Computed values

| compound | system | method | remark | energy of the segregated solute minus that of the solute on a substitutional site in bulk Rh [eV] |
|---|---|---|---|---|
| Zr segregated at the Σ3 (111)[1-10] symmetric tilt grain boundary in fcc Rh | Rh substitutional site, 2.2 Å off the boundary plane, 1 solute/0.75 nm² | r²SCAN | this method missed its lab check | -0.10 |